Simulation summary

r²SCAN run on Zr segregant at the Σ11 (113)[1-10] STGB in fcc Al, segregation site: most compressed Al, boundary area per solute atom = 0.93 nm² (remark: this method missed its lab check; may depend on the cell's size) finished: ΔE_seg (bulk Al substitutional reference, negative = exothermic segregation) = -0.13 eV